With SevenNet-l3i5 (machine-learned potential), we obtain for orthorhombic Ba3Ti2SnO9 [Cmm2] (remark: without LO-TO splitting) a highest-frequency Γ mode without LO–TO splitting of 687 cm^-1.

With r2SCAN meta-GGA, we obtain for tetragonal InAlN2 [P4/mmm] a heat of formation of -0.39 eV atom⁻¹.

With PBE+D3(BJ), we obtain for ZrSnS4 [P2/m] (-2% uniaxial strain along [001]) a calculated bandgap energy of 0.00 eV.

With rev-vdW-DF2, we obtain for hexagonal SnZnS2 [P-6m2] a calculated density of 3.692 g/cm^3, an average nearest-neighbor distance of 2.428 Å, a lattice parameter a of 3.840 Å, a length of lattice vector c of 17.49 Å and an average distance from the S site to its 3 nearest neighbors of 2.428 Å.